rutile (titania), (001) face, d_slab = 5.9 Å by DFT (PBE) => γ_surf 0.86 J/m^2; vs expt.: TiO2 (rutile, P42/mnm): mean surface energy = 2.2 J/m² (anhydrous surface)
ε-cobalt monosilicide, (001) face, d_slab = 8.9 Å by rVV10 (remark: doubtful: it includes the strain energy of another functional's geometry) => γ_surf 2.05 J/m^2
Li5Cl3Br2 (No. 166), (11-20) face, d_slab = 7.2 Å by PET-MAD-S 1.6+D3(BJ) (machine-learned potential) => γ_surf 0.44 J/m^2
CuAl5 intermetallic (No. 10), (001) face, d_slab = 20.0 Å by PW91 (remark: doubtful: it includes the strain energy of another functional's geometry) => γ_surf 0.79 J/m^2
MgZrRuGa intermetallic (No. 216), (110) face, d_slab = 9.1 Å by PET-OMAD-S (machine-learned potential) => γ_surf 1.34 J/m^2
niobium(IV) carbide (NbC) (No. 216), (110) face, d_slab = 5.1 Å by rev-vdW-DF2 (remark: doubtful: it includes the strain energy of another functional's geometry) => γ_surf 2.21 J/m^2; vs expt.: NbC (Fm-3m): mean surface energy = 2.35 J/m²
magnesium cadmium telluride (MgCd3Te4) (No. 160), (11-20) face, d_slab = 9.2 Å by DFT-LDA (remark: doubtful: it includes the strain energy of another functional's geometry) => γ_surf 0.40 J/m^2
LuPd3 intermetallic (No. 221), (111) face, d_slab = 9.3 Å by PET-MAD-S 1.6 (machine-learned potential) => γ_surf 1.56 J/m^2
zinc-blende ZnS (F-43m), (110) surface, 5.7 Å film by DFT (PBEsol) => γ_surf 0.57 J/m^2
zirconium nitride (Zr2N) (No. 136), (001) face, d_slab = 8.2 Å by r2SCAN meta-GGA => γ_surf 2.35 J/m^2
MgZnSe2 (P3m1), (11-20) surface, 8.3 Å film by PBE+D3(BJ) (remark: doubtful: it includes the strain energy of another functional's geometry) => γ_surf 0.55 J/m^2
IrCoSi2 (P21), (001) surface, 9.2 Å film by DFT (PBE) => γ_surf 1.49 J/m^2
yttrium scandium nitride (YSc5N6) (No. 12), (100) face, d_slab = 6.9 Å by r2SCAN meta-GGA (remark: doubtful: it includes the strain energy of another functional's geometry) => γ_surf 1.53 J/m^2
TaRu3 intermetallic (No. 221), (111) face, d_slab = 6.7 Å by DFT (PBEsol) => γ_surf 2.70 J/m^2
scandium cobalt silicide (ScCo2Si2) (No. 139), (100) face, d_slab = 3.7 Å by DFT (PBE) (remark: doubtful: it includes the strain energy of another functional's geometry) => γ_surf 2.18 J/m^2
HfSe2 (P21/c), (001) surface, 13.2 Å film by DFT (PBE) => γ_surf 0.55 J/m^2
AlIn4P2As3 (No. 160), (11-20) face, d_slab = 6.4 Å by PET-OMat-S (machine-learned potential) => γ_surf 0.52 J/m^2
titanium tantalum silicide (TiTaSi2) (No. 166), (11-20) face, d_slab = 7.2 Å by rev-vdW-DF2 (remark: doubtful: it includes the strain energy of another functional's geometry) => γ_surf 2.07 J/m^2
Al2Ga2As3Sb (No. 160), (11-20) face, d_slab = 6.2 Å by PET-OMat-S (machine-learned potential) => γ_surf 0.57 J/m^2
In2Ga3As5 (C2), (100) surface, 18.5 Å film by PBE+D3 (remark: doubtful: it includes the strain energy of another functional's geometry) => γ_surf 0.88 J/m^2
Ge2STe (No. 8), (010) face, d_slab = 8.1 Å by SevenNet-0 (machine-learned potential) => γ_surf 0.18 J/m^2
NiO (Fm-3m), (001) surface, 12.6 Å film by revPBE (remark: not the ground state; doubtful: it includes the strain energy of another functional's geometry) => γ_surf 0.45 J/m^2
Al4PAsSb2 (No. 160), (11-20) face, d_slab = 6.3 Å by MACE-MPA-0 (machine-learned potential) => γ_surf 0.51 J/m^2
Al5AsSb4 (R3m), (11-20) surface, 8.6 Å film by r²SCAN+D3(BJ) (remark: doubtful: it includes the strain energy of another functional's geometry) => γ_surf 0.76 J/m^2
Ga5P4Sb (No. 44), (100) face, d_slab = 4.0 Å by DFT (PBEsol) (remark: doubtful: it includes the strain energy of another functional's geometry) => γ_surf 0.65 J/m^2
cubic titanium(IV) sulfide (No. 227), (001) face, d_slab = 4.8 Å by DFT (PBE) => γ_surf 0.33 J/m^2
rocksalt tin(II) selenide (No. 225), (001) face, d_slab = 9.0 Å by DFT (PBEsol) (remark: doubtful: it includes the strain energy of another functional's geometry) => γ_surf 0.30 J/m^2
PdNi2 intermetallic (No. 71), (010) face, d_slab = 5.3 Å by DFT (PBEsol) => γ_surf 2.29 J/m^2
hcp rhenium, (11-20) face, d_slab = 12.4 Å by DFT (PBE) (remark: doubtful: it includes the strain energy of another functional's geometry) => γ_surf 3.26 J/m^2
CdSiNSb (No. 156), (11-20) face, d_slab = 5.9 Å by DFT (PBEsol) (remark: doubtful: it includes the strain energy of another functional's geometry) => γ_surf 0.49 J/m^2
TaWN2 (P-6m2), (11-20) surface, 4.3 Å film by PET-OMAD-S (machine-learned potential) => γ_surf 2.60 J/m^2
bcc molybdenum, (110) face, d_slab = 4.4 Å by DFT (PBEsol) => γ_surf 3.05 J/m^2; vs expt.: Mo (Im-3m): mean surface energy = 1.96 J/m² (solid at melting point)